At the DFT (r2SCAN) level, filled skutterudite BaFe<sub>4</sub>As<sub>12</sub> shows a V<sub>zz</sub> at the As nucleus of -18.0 ×10²¹ V/m², an arsenic electric field gradient (EFG) asymmetry parameter of 0.49, an absolute value of the nuclear quadrupole coupling constant of arsenic of 136 MHz and a maximum arsenic nuclear quadrupole resonance (NQR) frequency of 70.4 MHz.